First-principles data

With r²SCAN+rVV10, we obtain for In<sub>4</sub>BiTe<sub>2</sub> (space group C2/m, monoclinic) a plasma frequency of 3.63 eV, a rms Fermi velocity of 7.16 ×10⁵ m/s, a resistivity times mean free path of 28.3 ×10⁻¹⁶ Ω m², a lowest plasma frequency of 2.22 eV, a highest plasma frequency of 4.23 eV and a resistivity times mean free path along best axis of 21.6 ×10⁻¹⁶ Ω m². With r²SCAN, we obtain for CaLa2Ni (space group Cmcm) a plasma frequency of 2.71 eV, a rms Fermi velocity of 3.33 ×10⁵ m/s, a resistivity times mean free path of 23.4 ×10⁻¹⁶ Ω m², a lowest plasma frequency of 2.09 eV, a highest plasma frequency of 3.35 eV and a resistivity times mean free path along best axis of 15.7 ×10⁻¹⁶ Ω m². Calculations on La3MnCo8 (space group R3m) with r²SCAN yield a plasma frequency of 1.73 eV, a rms Fermi velocity of 1.51 ×10⁵ m/s, a resistivity times mean free path of 27.9 ×10⁻¹⁶ Ω m², a lowest plasma frequency of 1.00 eV, a highest plasma frequency of 1.99 eV and a resistivity times mean free path along best axis of 21.9 ×10⁻¹⁶ Ω m². With r²SCAN, we obtain for Hf3MnFe8 (space group R3m) a plasma frequency of 2.75 eV, a rms Fermi velocity of 3.20 ×10⁵ m/s, a resistivity times mean free path of 23.5 ×10⁻¹⁶ Ω m², a lowest plasma frequency of 2.43 eV, a highest plasma frequency of 2.89 eV and a resistivity times mean free path along best axis of 21.8 ×10⁻¹⁶ Ω m². Calculations on PdAuSn<sub>6</sub> (space group C2/m, monoclinic) with r²SCAN yield a plasma frequency of 3.44 eV, a rms Fermi velocity of 4.98 ×10⁵ m/s, a resistivity times mean free path of 22.6 ×10⁻¹⁶ Ω m², a lowest plasma frequency of 3.07 eV, a highest plasma frequency of 3.78 eV and a resistivity times mean free path along best axis of 19.4 ×10⁻¹⁶ Ω m². Calculations on Y<sub>2</sub>MnRu<sub>3</sub> (space group R-3m, rhombohedral) with r²SCAN yield a plasma frequency of 3.73 eV, a rms Fermi velocity of 3.50 ×10⁵ m/s, a resistivity times mean free path of 14.6 ×10⁻¹⁶ Ω m², a lowest plasma frequency of 2.17 eV, a highest plasma frequency of 4.30 eV and a resistivity times mean free path along best axis of 11.3 ×10⁻¹⁶ Ω m². Calculations on Y6InAs2Se3 (space group C2/m) with r²SCAN+rVV10 yield a plasma frequency of 3.13 eV, a rms Fermi velocity of 5.79 ×10⁵ m/s, a resistivity times mean free path of 30.3 ×10⁻¹⁶ Ω m², a lowest plasma frequency of 2.93 eV, a highest plasma frequency of 3.28 eV and a resistivity times mean free path along best axis of 27.0 ×10⁻¹⁶ Ω m². With r²SCAN, we obtain for Mg2Pd3Si (space group Cmmm) a plasma frequency of 5.92 eV, a rms Fermi velocity of 7.70 ×10⁵ m/s, a resistivity times mean free path of 11.2 ×10⁻¹⁶ Ω m², a lowest plasma frequency of 5.74 eV, a highest plasma frequency of 6.08 eV and a resistivity times mean free path along best axis of 10.4 ×10⁻¹⁶ Ω m². With r²SCAN, we obtain for Pd2NiGa (space group Fmmm) a plasma frequency of 2.94 eV, a rms Fermi velocity of 2.93 ×10⁵ m/s, a resistivity times mean free path of 18.0 ×10⁻¹⁶ Ω m², a lowest plasma frequency of 2.85 eV, a highest plasma frequency of 3.00 eV and a resistivity times mean free path along best axis of 17.7 ×10⁻¹⁶ Ω m². With r²SCAN, we obtain for NiPt<sub>2</sub>Cu (space group R-3m, rhombohedral) a plasma frequency of 6.92 eV, a rms Fermi velocity of 5.86 ×10⁵ m/s, a resistivity times mean free path of 7.39 ×10⁻¹⁶ Ω m², a lowest plasma frequency of 4.97 eV, a highest plasma frequency of 7.71 eV and a resistivity times mean free path along best axis of 6.18 ×10⁻¹⁶ Ω m². Calculations on Y<sub>2</sub>PdPt<sub>3</sub>Ge<sub>4</sub> (space group P-4m2, tetragonal) with r²SCAN yield a plasma frequency of 4.66 eV, a rms Fermi velocity of 5.53 ×10⁵ m/s, a resistivity times mean free path of 13.3 ×10⁻¹⁶ Ω m², a lowest plasma frequency of 3.13 eV, a highest plasma frequency of 5.27 eV and a resistivity times mean free path along best axis of 10.6 ×10⁻¹⁶ Ω m². With r²SCAN, we obtain for Y<sub>2</sub>Ni<sub>3</sub>PtGa<sub>4</sub> (space group P-4m2, tetragonal) a plasma frequency of 4.28 eV, a rms Fermi velocity of 4.51 ×10⁵ m/s, a resistivity times mean free path of 13.1 ×10⁻¹⁶ Ω m², a lowest plasma frequency of 2.98 eV, a highest plasma frequency of 4.80 eV and a resistivity times mean free path along best axis of 10.5 ×10⁻¹⁶ Ω m².